Calculated properties

| compound | space group | case | theory | result |
|---|---|---|---|---|
| Cu2Co2TeO6 | C2/m | - | r2SCAN | volume 11 Å³/atom |
| Y4Au3Zn | P4/mmm | (001) biaxial strain, ε = -1% | PBEsol | calculated band gap 0.0 eV |